DFT results

compound	symmetry	system	theory	computed band gap [eV]
Au3Zn	#65	same cell size and shape as Au3Ag	MS-PBEl	0.00
Cd2HgS2Te	#44	biaxial ε∥ = -1.5%, (010) plane	hybrid DFT (HSE06)	0.84